With HSE, we obtain for Sn3CuO4 in Amm2 a theoretical energy gap of 0.0 eV.
With HSE, we obtain for ZrNbRu<sub>2</sub> intermetallic in Fm-3m, No. 225 (remark: doubtful: it includes the strain energy of another functional's geometry) an enthalpy of formation of -0.6 eV per atom.
Calculations on a neutral Al-on-Sc antisite (site 1 of 3) in ScAlN2 in P4mm (48-atom cell, from the pure elements) with r²SCAN yield a defect formation enthalpy ΔH<sub>f</sub> of 1.2 eV.
With rSCAN, we obtain for a (11-20)-oriented surface of mercury tin selenide HgSnSe in P3m1, No. 156 (10.3 Å film) (remark: doubtful: it includes the strain energy of another functional's geometry) a specific surface energy of 0.2 J m⁻².
With DFT-LDA, we obtain for a neutral palladium vacancy (6-fold site) in palladium selenide Pd<sub>5</sub>Se<sub>8</sub> in I-4m2, No. 119 (26-atom cell) a N(E) within ~0.4 eV of E<sub>F</sub> of 0.518 states/eV per atom.
Calculations on a neutral Zn vacancy (site 1 of 6) in ZnO in P3m1 (36-atom cell) with mBEEF (remark: doubtful: the moment doesn't fit the electron count, so bands are partly filled on this k-mesh) yield a M<sub>tot</sub> per cell of 1.742 Bohr magnetons and a largest local spin magnetic moment μ<sub>spin</sub> of 0.335 Bohr magnetons.
With GGA-PBEsol, we obtain for the Ga<sub>5</sub>NP<sub>4</sub>(100) surface in Imm2, No. 44 (7.4 Å film) an ionisation energy of 5.5 eV.
Calculations on La substituting for Y (8-fold site) in Y5Ge3 in P63/mcm (1 in 20) with HSE yield a N(E) within ~0.4 eV of E<sub>F</sub> of 0.420 states/eV per atom.
Calculations on a neutral nickel vacancy (3-fold site) in titanium niobium nickel germanide Ti<sub>4</sub>NbNi<sub>3</sub>Ge<sub>4</sub> in Pm, No. 6 (24-atom cell) with r2SCAN+rVV10 yield a N(E) within ~0.4 eV of E<sub>F</sub> of 0.673 states/eV per atom.
Calculations on a neutral barium vacancy in barium copper chromium telluride BaCuCrTe<sub>3</sub> in P2<sub>1</sub>/m, No. 11 (24-atom cell, from the pure elements) with GGA-PBEsol yield a defect formation enthalpy ΔH<sub>f</sub> of 3.7 eV.
Calculations on a neutral Sc vacancy in Sc2PAs in P63/mmc (32-atom cell) with DFT-LDA yield a N(E) within ~0.4 eV of E<sub>F</sub> of 0.322 states/eV per atom.
Calculations on a substitutional antimony impurity at the tin site (next to 3 S and 3 Se) in NbS<sub>8</sub>Se<sub>2</sub>Sn<sub>4</sub> in P-3m1, No. 164 (1 in 16) with SG4 (remark: doubtful: it includes the strain energy of another functional's geometry) yield a ΔE<sub>sub</sub> of 0.9 eV.
With r²SCAN, we obtain for a neutral selenium vacancy (site 2 of 2) in ordered PtS<sub>0.25</sub>Se<sub>0.5</sub>Te<sub>1.25</sub> in P3m1, No. 156 (36-atom cell) a N(E) within ~0.4 eV of E<sub>F</sub> of 0.371 states/eV per atom.
Calculations on a neutral indium vacancy (next to 4 P) in ordered In<sub>0.4</sub>Al<sub>0.6</sub>P<sub>0.4</sub>Sb<sub>0.6</sub> in Cm, No. 8 (30-atom cell, from the pure elements) with MACE-MPA-0+D3(BJ) (machine-learned potential) yield a defect formation enthalpy ΔH<sub>f</sub> of 3.3 eV.
With r2SCAN+D4+SOC, we obtain for a substitutional gold impurity at the phosphorus site (site 4 of 5) in beryllium phosphide BeP<sub>2</sub> in C2/c, No. 15 (1 in 32) a ΔE<sub>sub</sub> of 1.6 eV.
Calculations on the (110) surface of WSnS3Te in Imm2 (10.5 Å film) with GGA-PBEsol yield a work function of 5.1 eV.
With HSE, we obtain for a (10-10)-oriented surface of Sc<sub>3</sub>RuCo<sub>2</sub>Sn<sub>3</sub> intermetallic in P-62m, No. 189 (12.8 Å film) a total magnetic moment per atom of 0.1 μB per atom.
Calculations on the (100) surface of PtAu3 in I4/mmm (8.2 Å film) with DFT-LDA (remark: doubtful: it includes the strain energy of another functional's geometry) yield a specific surface energy of 1.9 J m⁻².
With HSE, we obtain for a substitutional zinc impurity at the silver site (next to 4 Ag and 8 Au) in Au<sub>2</sub>Ag<sub>3</sub> intermetallic in I4/mmm, No. 139 (1 in 15) (remark: doubtful: it includes the strain energy of another functional's geometry) a ΔE<sub>sub</sub> of -0.4 eV.
With GGA-PBEsol, we obtain for the (10-10) surface of MgCeCu2 in P63/mmc (3.9 Å film) a theoretical energy gap of 0.0 eV.
With r²SCAN, we obtain for a 2D slab of Mo<sub>2</sub>Se<sub>5</sub>TeV in Cm, No. 8 (2 layers) (remark: doubtful) a work function of 5.5 eV.
Calculations on ZrAuIn<sub>2</sub> intermetallic in P4/mmm, No. 123 with GGA-PBEsol yield a N(E) within ~0.4 eV of E<sub>F</sub> of 0.415 states/eV per atom.
Calculations on a substitutional gold impurity at the rhodium site in Hf<sub>3</sub>FeRh<sub>2</sub> intermetallic in P4/mmm, No. 123 (1 in 8) with GGA-PBEsol yield a ΔE<sub>sub</sub> of 1.1 eV.
Calculations on a substitutional chlorine impurity at the oxygen site (site 2 of 4) in titanium tin oxide Ti<sub>3</sub>SnO<sub>8</sub> in P2, No. 3 (1 in 32) with GGA-PBEsol yield a theoretical width of the largest electronic gap close to E<sub>F</sub> of 2.299 eV and a theoretical electronic gap between occupied and empty levels of 0.000 eV.